Simulation summary

Calculations on an Au_{Zn} center in La2CoZnBi [P4/mmm] (1/6 substitution) with r2SCAN yield a DOS near EF (about ±0.4 eV) of 0.376 states/eV per atom. Calculations on an As_{Nb} center in Nb2AlC MAX phase [P6_3/mmc] (1/16 substitution) with HSE12s yield a DOS near EF (about ±0.4 eV) of 0.309 states/eV per atom. With r2SCAN+D3(BJ), we obtain for a neutral V_{S} center (site 5 of 8) in TaWMo2S8 [Pm] (simulation box of 24 atoms) a DOS near EF (about ±0.4 eV) of 0.290 states/eV per atom. With BEEF-vdW, we obtain for a neutral O_{i} center in CrAu5 [Cmmm] (simulation box of 24 atoms) a DOS near EF (about ±0.4 eV) of 0.407 states/eV per atom, a DOS spin polarization near EF of -8.75 %, a total spin moment per cell of 1.503 μB and a maximum site-projected spin moment of 3.685 μB. Calculations on a Ba_{La} center in LaIr3Pt2 [P6/mmm] (1/6 substitution) with LDA (VWN) yield a DOS near EF (about ±0.4 eV) of 0.895 states/eV per atom. With vdW-DF2, we obtain for an Ag_{Ga} center in MnGa4 [Im-3m] (1/32 substitution) a DOS near EF (about ±0.4 eV) of 0.383 states/eV per atom, a total spin moment per cell of 0.000 μB and a maximum site-projected spin moment of 0.779 μB. Calculations on Cs2NaTiF6 [Fm-3m] with rMS-RPBEl yield a DOS near EF (about ±0.4 eV) of 0.420 states/eV per atom, a DOS spin polarization near EF of 100 % and a maximum site-projected spin moment of 0.925 μB. Calculations on Mo3Al2C [P4132] with OFR2 yield a DOS near EF (about ±0.4 eV) of 0.667 states/eV per atom.